{"compound": "Ga-doped InAs (F-43m, 2.8×10²⁰ cm⁻³, 1.56% of In sites substituted)", "system": "regular array of uncharged dopant atoms, r2SCAN+rVV10-optimized cell of the undoped host, spin-orbit effects omitted", "method": "TASK on r2SCAN geometries", "remark": "not checked against measurements", "energy shift of the top of the valence band on doping, with the cores of the host atoms lined up [eV]": -0.003, "retained spectral weight at the valence band maximum (VBM) [%]": 100, "Ga character of the VBM [%]": 0.2, "CBM shift upon doping, with host-core alignment [eV]": -0.019, "fraction of spectral weight preserved at the conduction band edge [%]": 100, "gallium character of the conduction band edge [%]": 1.3}
{"compound": "rutile GeO2 (P42/mnm) with Ce on 4.17% of the Ge sites (1.5×10²¹ cm⁻³)", "system": "periodic array of neutral dopants, at the undoped r2SCAN lattice, site symmetry mmm, no spin-orbit coupling", "method": "LAK on r2SCAN geometries", "remark": "not checked against measurements; another form is close in energy, and other methods may prefer it", "energy shift of the top of the valence band on doping, with the cores of the host atoms lined up [eV]": 0.011, "retained spectral weight at the valence band maximum (VBM) [%]": 95, "Ce character of the VBM [%]": 0.0, "CBM shift upon doping, with host-core alignment [eV]": 0.278, "fraction of spectral weight preserved at the conduction band edge [%]": 88, "cerium character of the conduction band edge [%]": 0.2}
{"compound": "Ca-doped InP (F-43m, 6.25% of In sites substituted, 1.2×10²¹ cm⁻³)", "system": "regular array of uncharged dopant atoms, r2SCAN+rVV10-optimized cell of the undoped host, spin-orbit effects omitted", "method": "LAK on r2SCAN geometries", "remark": "not checked against measurements", "energy shift of the top of the valence band on doping, with the cores of the host atoms lined up [eV]": 0.034, "retained spectral weight at the valence band maximum (VBM) [%]": 94, "Ca character of the VBM [%]": 2.8, "CBM shift upon doping, with host-core alignment [eV]": 0.175, "fraction of spectral weight preserved at the conduction band edge [%]": 91, "calcium character of the conduction band edge [%]": 0.2}
{"compound": "substitutionally Mo-doped MgZnO2 (Pmc21, 12.5% of Mg sites, 2.6×10²¹ cm⁻³)", "system": "ordered alloy, periodic array of neutral dopants, at the undoped r2SCAN lattice, site symmetry 1, no spin-orbit coupling", "method": "r2SCAN", "remark": "not checked against measurements; the host is distorted throughout the cell; another form is close in energy, and other methods may prefer it", "energy shift of the top of the valence band on doping, with the cores of the host atoms lined up [eV]": -0.086, "retained spectral weight at the valence band maximum (VBM) [%]": 71, "Mo character of the VBM [%]": 0.5, "minority-spin VBM minus majority-spin VBM [eV]": 0.021}
{"compound": "heavily titanium-doped germanium (Fd-3m, 3.12% of sites substituted, 1.4×10²¹ cm⁻³)", "system": "non-SOC calculation, ordered array of neutral impurities, host at its undoped r2SCAN lattice constants, conduction band edge defined at L", "method": "r2SCAN", "remark": "not checked against measurements", "energy shift of the top of the valence band on doping, with the cores of the host atoms lined up [eV]": -0.293, "retained spectral weight at the valence band maximum (VBM) [%]": 76, "Ti character of the VBM [%]": 17, "CBM shift upon doping, with host-core alignment [eV]": 0.119, "fraction of spectral weight preserved at the conduction band edge [%]": 75, "titanium character of the conduction band edge [%]": 1.9}
{"compound": "Y-doped InSb (F-43m, 4.5×10²⁰ cm⁻³, 3.12% of In sites substituted)", "system": "regular array of uncharged dopant atoms, r2SCAN+rVV10-optimized cell of the undoped host, spin-orbit effects omitted", "method": "r2SCAN", "remark": "not checked against measurements", "energy shift of the top of the valence band on doping, with the cores of the host atoms lined up [eV]": -0.066, "retained spectral weight at the valence band maximum (VBM) [%]": 96, "Y character of the VBM [%]": 2.4, "CBM shift upon doping, with host-core alignment [eV]": 0.078, "fraction of spectral weight preserved at the conduction band edge [%]": 91, "yttrium character of the conduction band edge [%]": 0.3}
{"compound": "SiGe (F-43m) with Be on 6.25% of the Si sites (1.5×10²¹ cm⁻³)", "system": "ordered alloy, periodic array of neutral dopants, at the undoped r2SCAN lattice, no spin-orbit coupling", "method": "TASK on r2SCAN geometries", "remark": "not checked against measurements", "energy shift of the top of the valence band on doping, with the cores of the host atoms lined up [eV]": 0.322, "retained spectral weight at the valence band maximum (VBM) [%]": 94, "Be character of the VBM [%]": 3.8, "CBM shift upon doping, with host-core alignment [eV]": 0.191, "fraction of spectral weight preserved at the conduction band edge [%]": 98, "beryllium character of the conduction band edge [%]": 0.9}
{"compound": "V-substituted β-Ga2O3 (C2/m, V on Ga sites, V/(V+Ga) = 8.33 at.%, 3.2×10²¹ cm⁻³)", "system": "neutral impurity under periodic boundary conditions, site surrounded by 6 O, cell held at the undoped r2SCAN lattice, without spin-orbit coupling", "method": "LAK on r2SCAN geometries", "remark": "not checked against measurements", "energy shift of the top of the valence band on doping, with the cores of the host atoms lined up [eV]": -0.027, "retained spectral weight at the valence band maximum (VBM) [%]": 98, "V character of the VBM [%]": 0.3, "minority-spin VBM minus majority-spin VBM [eV]": 0.006, "CBM shift upon doping, with host-core alignment [eV]": 0.223, "fraction of spectral weight preserved at the conduction band edge [%]": 88}
{"compound": "2H-phase MoS2 (P63/mmc) with 3.12% Nb-for-Mo substitution (dopant concentration 5.8×10²⁰ cm⁻³)", "system": "periodically doped bulk layered solid, neutral dopants, cell held at the pristine r2SCAN+rVV10 size and shape, no spin-orbit interaction", "method": "TASK on r2SCAN+rVV10 geometries", "remark": "not checked against measurements", "energy shift of the top of the valence band on doping, with the cores of the host atoms lined up [eV]": 0.066, "retained spectral weight at the valence band maximum (VBM) [%]": 97, "Nb character of the VBM [%]": 2.5, "CBM shift upon doping, with host-core alignment [eV]": 0.023, "fraction of spectral weight preserved at the conduction band edge [%]": 97, "niobium character of the conduction band edge [%]": 0.3}
{"compound": "rutile GeO2 (P42/mnm) with Si on 4.17% of the Ge sites (1.5×10²¹ cm⁻³)", "system": "periodic array of neutral dopants, at the undoped r2SCAN lattice, no spin-orbit coupling", "method": "LAK on r2SCAN geometries", "remark": "not checked against measurements", "energy shift of the top of the valence band on doping, with the cores of the host atoms lined up [eV]": 0.030, "retained spectral weight at the valence band maximum (VBM) [%]": 99, "Si character of the VBM [%]": 0.0, "CBM shift upon doping, with host-core alignment [eV]": 0.023, "fraction of spectral weight preserved at the conduction band edge [%]": 100, "silicon character of the conduction band edge [%]": 1.2}
{"compound": "O-doped SiGe (F-43m, 3.7×10²⁰ cm⁻³, 1.56% of Si sites substituted)", "system": "periodically doped ordered alloy, neutral dopants in the 3m-symmetric configuration, cell held at the pristine r2SCAN size and shape, no spin-orbit interaction", "method": "TASK on r2SCAN geometries", "remark": "not checked against measurements; another form is close in energy, and other methods may prefer it", "energy shift of the top of the valence band on doping, with the cores of the host atoms lined up [eV]": -0.054, "retained spectral weight at the valence band maximum (VBM) [%]": 90, "O character of the VBM [%]": 0.9, "CBM shift upon doping, with host-core alignment [eV]": 0.052, "fraction of spectral weight preserved at the conduction band edge [%]": 91, "oxygen character of the conduction band edge [%]": 0.6}
{"compound": "Zn2SnO4 (P4122) with 25% of the Sn sites occupied by Sb (3.1×10²¹ cm⁻³)", "system": "periodic neutral impurities, r2SCAN lattice of the undoped host, spin-orbit coupling neglected", "method": "TASK on r2SCAN geometries", "remark": "not checked against measurements", "energy shift of the top of the valence band on doping, with the cores of the host atoms lined up [eV]": -0.070, "retained spectral weight at the valence band maximum (VBM) [%]": 99, "Sb character of the VBM [%]": 0.2, "CBM shift upon doping, with host-core alignment [eV]": -0.419, "fraction of spectral weight preserved at the conduction band edge [%]": 93, "antimony character of the conduction band edge [%]": 15}